Simulation summary

When HfTc7Ga (space group Fmm2) (no spin) is calculated with r2SCAN, the ΔE_f is -0.1 eV/atom.

When ScNbGaC (space group P-6m2) is calculated with r2SCAN, the ΔE_f is -0.7 eV/atom.

When LuBeF5 (space group C2/c) is calculated with r2SCAN, the ΔE_f is -4.0 eV/atom.

We ran r2SCAN+rVV10 on Hg4NbCl6 (space group P-31m) and found that its ΔE_f is -1.0 eV/atom.

When AgAuI2 (space group C2) is calculated with LDA, the ΔE_f is 0.0 eV/atom.

When Si4Se3 (space group R-3) is calculated with r2SCAN+rVV10, the ΔE_f is -0.3 eV/atom.

We ran PBE on MgOsSi (space group P4/nmm) and found that its ΔE_f is -0.3 eV/atom.

We ran r2SCAN on NaZr2N3 (space group Cm) and found that its ΔE_f is -1.6 eV/atom.

We ran r2SCANh on NaNbN2 (space group R-3m) and found that its ΔE_f is -1.0 eV/atom.

We ran r2SCAN+rVV10 on ZrNSe (space group P-3m1) and found that its ΔE_f is -1.4 eV/atom.

When KNbSe2 (space group P63mc) is calculated with r2SCAN+rVV10, the ΔE_f is -1.2 eV/atom.

We ran r2SCAN+rVV10 on NiPtP4 (space group P21/c) and found that its ΔE_f is -0.6 eV/atom.

We ran r2SCAN on GdMnOsH6 (space group F-43m) and found that its ΔE_f is -0.3 eV/atom.

When Sc4OsCl4 (space group C2/c) is calculated with r2SCAN+rVV10, the ΔE_f is -1.7 eV/atom.

When LiInSb (space group F-43m) is calculated with r2SCAN, the ΔE_f is -0.2 eV/atom.

When Mn2SbTe (space group P-6m2) is calculated with r2SCAN, the ΔE_f is -0.3 eV/atom.

We ran r2SCAN+rVV10 on Bi2O2Te (space group I4/mmm) and found that its ΔE_f is -1.0 eV/atom.

We ran r2SCAN on NiPtInSb (space group P3m1) and found that its ΔE_f is -0.4 eV/atom.

We ran r2SCAN+rVV10 on PbBi2Po2Te2 (space group R-3m) and found that its ΔE_f is -0.3 eV/atom.

We ran r2SCAN on ThB2C2 (space group I4/mcm) and found that its ΔE_f is -0.4 eV/atom.

We ran r2SCAN on CaY2O3Te (space group P42/mnm) and found that its ΔE_f is -3.2 eV/atom.

We ran r2SCAN on ThPtBe (space group P213) and found that its ΔE_f is -0.8 eV/atom.

We ran r2SCAN on WTc2Sn (space group Fm-3m) and found that its ΔE_f is 0.0 eV/atom.

When TlCu4Te4 (space group C2/m) is calculated with r2SCAN+rVV10, the ΔE_f is -0.1 eV/atom.

We ran r2SCAN on Rb4Ba5W7O28 (space group P2) and found that its ΔE_f is -2.7 eV/atom.

When CsHgNbTe4 (space group I-4) is calculated with r2SCAN, the ΔE_f is -0.6 eV/atom.

When MoCrB2 (space group I-4m2) is calculated with r2SCAN, the ΔE_f is -0.5 eV/atom.

We ran r2SCAN on CaSnS2 (space group R-3m) and found that its ΔE_f is -1.4 eV/atom.

We ran r2SCAN on La5Al (space group P-62m) and found that its ΔE_f is -0.1 eV/atom.

We ran r2SCAN on Pa3Sb4 (space group I-43d) and found that its ΔE_f is -0.7 eV/atom.

We ran r2SCAN+rVV10 on NaIn3Se3 (space group Pnnm) and found that its ΔE_f is -0.8 eV/atom.

We ran r2SCAN on Li2TiP2 (space group P-3m1) and found that its ΔE_f is -0.9 eV/atom.